Computed values

intact Hf–O bond close to the HfO2/Si(001) interface, 1.7 Å into the amorphous HfO2 from interface 1, the upper (001) face of Si against HfO2, total charge 0, reaction: among the atoms of Hf-O + H2O, a step that breaks Si-O, Hf-O and O-H and forms Si-O, Si-O and O-H / HISS (remark: one path at one site in one model; a more direct path may be much lower; more than one step, with one saddle converged; not checked against measurements) / activation barrier in the forward direction 1.62 eV
As dangling bond (backed by one Al, one Ga and one In) near the interface of Al2O3 on As-terminated In0.5Ga0.5As(001), 1.1 Å into the In0.5Ga0.5As from interface 1, the upper As-terminated (001) face of In0.5Ga0.5As against Al2O3, total charge 0, reaction: As-H + H2O → As-OH + H2 / HISS (remark: one path at one site in one model; an end point may not be fully relaxed; may include a change elsewhere in the stack; more than one step, with one saddle converged; not checked against measurements) / activation barrier in the forward direction 1.85 eV